First-principles data

HSE06 run on IrHf₄As(1 0 1) surface (P4/mcc, no. 124), 4.2 Å thick (remark: doubtful: it includes the strain energy of another functional's geometry) finished: γ_surf = 1.79 J m⁻²
rev-vdW-DF2 run on SnSeTe, free-standing 2D crystal finished: theoretical HOMO-LUMO gap = 0.000 eV
HSE06+D3 run on NbAuS₃ (P2₁/m, no. 11), free-standing 2D crystal, N = 2 layers finished: theoretical minimum vertical band gap = 0.888 eV
HSE06 run on WV₉(0 1 0) surface (P2₁/m, no. 11), 8.4 Å thick finished: N(E) within ~0.2 eV of E_F = 0.882 states/eV per atom
LDA run on MgVGaO4 (Imma), neutral Mg vacancy, 28-atom cell finished: N(E) within ~0.4 eV of E_F = 0.406 states/eV per atom, spin polarization around the Fermi energy = 71.50 %, net μ_spin per cell = 5.305 μ_B, highest spin moment of any atom = 1.198 μ_B
HSE12s run on CuAu₂Sc₃(1 1 0) surface (P4/mmm, no. 123), 11.7 Å thick finished: theoretical band gap = 0.00 eV
HSE06 run on NiCo₂PdGe₂(11-20) surface (P3m1, no. 156), 6.0 Å thick finished: theoretical band gap = 0.00 eV
PBEsol run on Ga₆RhSr₂ (P-3m1, no. 164) finished: frequency of the lowest Γ-point optical mode (negative values denote imaginary frequencies) = 49.88 cm-1